[DFT-r2SCAN] Li2GeTe3 (Cc, No. 9): net moment = 0.00 μB/atom
[r²SCAN+U] V2Y5O12 (P-1, No. 2): net moment = 0.00 μB/atom
[DFT-r2SCAN] Mg2GeO4 (magnesium orthogermanate) (P-3m1, No. 164): net moment = 0.00 μB/atom
[DFT-r2SCAN] Y4PbN3 (P63/mmc, No. 194): net moment = 0.00 μB/atom
[DFT-r2SCAN] parawollastonite (CaSiO3) (P21/c): net moment = 0.00 μB/atom
[DFT-r2SCAN] double perovskite InLiK2F6: net moment = 0.00 μB/atom
[DFT-r2SCAN] MnTi3B4 (Pmmm, No. 47) (remark: the magnetic order is undecided): net moment = 0.00 μB/atom
[r²SCAN+U] SrV2O6 (strontium metavanadate) (Pnma, No. 62): net moment = 0.00 μB/atom
[DFT-r2SCAN] AlMgLiH6 (R3, No. 146): net moment = 0.00 μB/atom
[DFT-HSE06] Mn4SrO8 (C2/m, No. 12): net moment = 0.00 μB/atom
[DFT-r2SCAN] HfIrZn (Pnma): net moment = 0.00 μB/atom
[DFT-r2SCAN] MoMgSc (P4/nmm, No. 129): net moment = 0.00 μB/atom
[DFT-r2SCAN] HfNb2C2 (Immm): net moment = 0.00 μB/atom
[DFT-r2SCAN] Y3Ir (Pnma): net moment = 0.00 μB/atom
[r²SCAN+rVV10] NbTaTe4 (P1, No. 1): net moment = 0.00 μB/atom
[DFT-r2SCAN] ReTaTi4 (P4/mmm, No. 123): net moment = 0.00 μB/atom